DFT results

DFT (PBE) run on Be15Nb6Mn8 (Fm-3m) finished: formation energy per atom = -0.1 eV atom⁻¹